Computed values

crystal & symmetry & case & functional & remark & γ$_{surf}$ [J/m2] \\
\hline
orthorhombic ZrTaIr$_{2}$Si$_{2}$(100) surface & Pmn2$_{1}$ & 5.8-Å-thick slab & r2SCAN & doubtful: it includes the strain energy of another functional's geometry & 2.78 \\
t-Te(0001) surface & - & 6.0-Å-thick slab & PBEsol+D3 & doubtful: it includes the strain energy of another functional's geometry & 0.39 \\
trigonal Au$_{3}$AgIn(11$\bar{2}$0) surface & P3m1 & 4.6-Å-thick slab & PET-OMat-S (machine-learned potential) & - & 0.63 \\
trigonal FeCo$_{2}$Si$_{6}$(10$\bar{1}$0) surface & P$\bar{3}$m1 & 6.5-Å-thick slab & PBEsol & doubtful & 2.09 \\